Calculated properties

Within r²SCAN, Y6Mg2C [C2/m] is found to have a nearest neighbours (Y–C) of 2.44 Å and a nearest neighbours (Y–Mg) of 3.24 Å.
CsCaUCl6 [P-31c] was studied in r2SCAN+U, where its nearest neighbours (Ca–Cl) equals 2.74 Å, its nearest neighbours (U–Cl) equals 2.78 Å and its nearest neighbours (Cs–Cl) equals 3.52 Å.
Within r²SCAN, CaRhAl4 [Pmma] is found to have a nearest neighbours (Rh–Al) of 2.36 Å and a nearest neighbours (Ca–Rh) of 2.94 Å.
SrNiPdAl5 [Imm2] was studied in r²SCAN, where its nearest neighbours (Ni–Al) equals 2.27 Å, its nearest neighbours (Pd–Al) equals 2.40 Å and its nearest neighbours (Sr–Ni) equals 3.30 Å.
Within r²SCAN, AgCuIn2Sn2S8 [Imm2] is found to have a nearest neighbours (Cu–S) of 2.34 Å, a nearest neighbours (Ag–S) of 2.45 Å, a nearest neighbours (Sn–S) of 2.54 Å and a nearest neighbours (In–S) of 2.59 Å.
Within r²SCAN, La5Mg2Sn [I4/mmm] is found to have a nearest neighbours (La–La) of 3.49 Å, a nearest neighbours (La–Mg) of 3.49 Å and a nearest neighbours (La–Sn) of 3.49 Å.
Within r²SCAN, MgZrAgAu [F-43m] is found to have a nearest neighbours (Mg–Au) of 2.90 Å and a nearest neighbours (Zr–Ag) of 2.90 Å.
Cs5SbSe4Cl2 [Amm2] was studied in r2SCAN+rVV10, where its nearest neighbours (Sb–Se) equals 2.47 Å and its nearest neighbours (Cs–Cl) equals 3.46 Å.
La2Cu4Zn3Al [P-4m2] was studied in r²SCAN, where its nearest neighbours (Cu–Zn) equals 2.44 Å, its nearest neighbours (Cu–Al) equals 2.50 Å and its nearest neighbours (La–Cu) equals 3.18 Å.
C10H8N2O8Se2V2 [P-1] was studied in r2SCAN+rVV10, where its nearest neighbours (H–C) equals 1.08 Å, its nearest neighbours (N–C) equals 1.34 Å, its nearest neighbours (C–C) equals 1.38 Å, its nearest neighbours (V–O) equals 1.59 Å and its nearest neighbours (O–Se) equals 1.70 Å.
Within r²SCAN, Ca3Ag2Ge3 [Cmcm] is found to have a nearest neighbours (Ge–Ge) of 2.48 Å, a nearest neighbours (Ag–Ge) of 2.63 Å and a nearest neighbours (Ca–Ge) of 3.13 Å.
Within r²SCAN, Hf2ZrZn3 [P4/mmm] is found to have a nearest neighbours (Hf–Zn) of 2.83 Å and a nearest neighbours (Zr–Zn) of 2.88 Å.
K2Cd2(SO4)3 [P212121] was studied in r²SCAN, where its nearest neighbours (S–O) equals 1.47 Å, its nearest neighbours (Cd–O) equals 2.24 Å and its nearest neighbours (K–O) equals 2.67 Å.
Within r²SCAN, Ni3Ir [C2/m] is found to have a nearest neighbours (Ni–Ni) of 2.50 Å and a nearest neighbours (Ni–Ir) of 2.53 Å.
Within r²SCAN, Zr4Cr4MnFe3 [Amm2] is found to have a nearest neighbours (Cr–Cr) of 2.46 Å, a nearest neighbours (Fe–Fe) of 2.47 Å, a nearest neighbours (Mn–Fe) of 2.51 Å, a nearest neighbours (Cr–Fe) of 2.52 Å, a nearest neighbours (Zr–Fe) of 2.95 Å and a nearest neighbours (Zr–Mn) of 2.96 Å.
Within r2SCAN+rVV10, BaPtSb2 [P2/m] is found to have a nearest neighbours (Pt–Sb) of 2.68 Å and a nearest neighbours (Ba–Pt) of 3.17 Å.
Within r2SCAN+rVV10, FeC6N2H4Br2 [Pmc21] is found to have a nearest neighbours (C–H) of 1.08 Å, a nearest neighbours (C–N) of 1.15 Å, a nearest neighbours (C–C) of 1.38 Å, a nearest neighbours (Fe–N) of 2.04 Å and a nearest neighbours (Fe–Br) of 2.61 Å.
LaPdCuGa2 [P4/nmm] was studied in r²SCAN, where its nearest neighbours (Cu–Ga) equals 2.48 Å, its nearest neighbours (Pd–Ga) equals 2.51 Å and its nearest neighbours (La–Cu) equals 3.28 Å.
Within r²SCAN, VRh2Pt6 [C2/m] is found to have a nearest neighbours (Rh–Pt) of 2.67 Å, a nearest neighbours (V–Pt) of 2.67 Å, a nearest neighbours (V–Rh) of 2.67 Å and a nearest neighbours (Pt–Pt) of 2.69 Å.
Sc4Pt2AuZn [R-3m] was studied in r²SCAN, where its nearest neighbours (Sc–Pt) equals 2.75 Å, its nearest neighbours (Sc–Au) equals 2.87 Å and its nearest neighbours (Sc–Zn) equals 2.87 Å.
Ca2SnGe2 [P4/mbm] was studied in r²SCAN, where its nearest neighbours (Ge–Ge) equals 2.50 Å, its nearest neighbours (Sn–Ge) equals 2.96 Å and its nearest neighbours (Ca–Ge) equals 3.09 Å.
Within r²SCAN, Ba3GaSn2O9 [P-3m1] is found to have a nearest neighbours (Ga–O) of 2.01 Å, a nearest neighbours (Sn–O) of 2.06 Å and a nearest neighbours (Ba–O) of 2.87 Å.
Within r²SCAN, W2Ir9Pt [P4/mmm] is found to have a nearest neighbours (W–Ir) of 2.64 Å, a nearest neighbours (Ir–Ir) of 2.70 Å and a nearest neighbours (Ir–Pt) of 2.74 Å.
Within r²SCAN, Cu5Zn2Si [I4/mmm] is found to have a nearest neighbours (Cu–Cu) of 2.50 Å, a nearest neighbours (Cu–Si) of 2.50 Å and a nearest neighbours (Cu–Zn) of 2.56 Å.
Within r2SCAN+rVV10, YIn3Se6 [P21/m] is found to have a nearest neighbours (In–Se) of 2.66 Å and a nearest neighbours (Y–Se) of 2.87 Å.
Ca2SiSe4 [P21/m] was studied in r2SCAN+rVV10, where its nearest neighbours (Si–Se) equals 2.25 Å and its nearest neighbours (Ca–Se) equals 2.94 Å.
Within r2SCAN+U, Fe2GeO5 [Cmcm] is found to have a nearest neighbours (Ge–O) of 1.82 Å and a nearest neighbours (Fe–O) of 1.92 Å.
Within r2SCAN+U, Rb3MgMn2F9 [P-3m1] is found to have a nearest neighbours (Mg–F) of 2.01 Å, a nearest neighbours (Mn–F) of 2.12 Å and a nearest neighbours (Rb–F) of 2.95 Å.
HfTiZn2 [P4/mmm] was studied in r²SCAN, where its nearest neighbours (Ti–Zn) equals 2.71 Å and its nearest neighbours (Hf–Zn) equals 2.84 Å.
La2SF4 [P42/mnm] was studied in r²SCAN, where its nearest neighbours (La–F) equals 2.46 Å and its nearest neighbours (La–S) equals 2.97 Å.
RbGd2CuSe4 [Cmcm] was studied in r2SCAN+rVV10, where its nearest neighbours (Cu–Se) equals 2.45 Å, its nearest neighbours (Gd–Se) equals 2.84 Å and its nearest neighbours (Rb–Se) equals 3.29 Å.
Zr3NbPd2 [P4/mmm] was studied in r²SCAN, where its nearest neighbours (Zr–Pd) equals 2.86 Å and its nearest neighbours (Zr–Nb) equals 2.96 Å.